DFT results

a free-standing (010) film of 5 cation layers cut from polar orthorhombic (Pmn21) HfO2, indexed on a 3.4 × 5.1 × 3.8 Å cell, bare
functional: HSE06 on r2SCAN+rVV10 geometries
remark: not checked against measurements; the k-mesh can miss a band edge
surface ionization potential on the side where the vacuum level lies higher: 8.43 eV
ionisation potential referenced to the lower of the two faces' vacuum levels: 7.72 eV
electron affinity of the surface with the higher vacuum level: 3.39 eV
χ (surface with lower E_vac): 2.68 eV
calculated VBM–CBM gap (counting any surface states): 5.04 eV

vacuum-separated Hf0.5Zr0.5O2 (001) slab containing 6 cation planes and constructed from the non-centrosymmetric orthorhombic structure (space group Pca2_1), 2 OH⁻ attached to the positive polar surface and 2 H⁺ to the negative one per 53 Å², 1×2 in-plane supercell, polar c axis, Hf planes alternating with Zr planes
functional: one-shot HSE06 on r2SCAN+rVV10 orbitals and geometries
remark: this method missed its lab check; sensitive to the arrangement of H; the k-mesh can miss a band edge
ionisation energy from the bulk band edge (polarisation's positive face): 7.54 eV
ionisation potential from the bulk valence band maximum at the negatively polarised face: 6.57 eV

vacuum-separated ZrO2 (001) slab containing 3 cation planes and constructed from the non-centrosymmetric orthorhombic structure (space group Pca2_1), P ∥ c, F⁻(ads) on the P+ face and substitutional F_O on the P− face, 1 of each per 27 Å² cell
functional: r2SCAN+rVV10
remark: not checked against measurements; the k-mesh can miss a band edge
ionization potential (IP) on the positive-polarization side: 5.97 eV
ionization energy (IE) at the face with negative polarization charge: 7.35 eV
electron affinity χ of the positively poled surface: 2.58 eV
electron affinity of the negative polar surface: 3.95 eV
calculated VBM–CBM gap (counting any surface states): 3.39 eV